Compound & Symmetry & Method & Formation energy from the elements [eV/atom] \\
\hline
barium yttrium oxide (Ba$_{2}$Y$_{2}$O$_{5}$) & C2/m, No. 12 & r2SCAN & -3.3 \\
barium lead selenide (Ba$_{2}$PbSe) & Cmcm, No. 63 & r²SCAN+rVV10 & -1.5 \\
copper scandium telluride (CuScTe$_{2}$) & P3m1, No. 156 & r2SCAN & -0.9 \\
Al$_{2}$CaS$_{6}$Si & Cccm, No. 66 & r2SCAN & -1.3 \\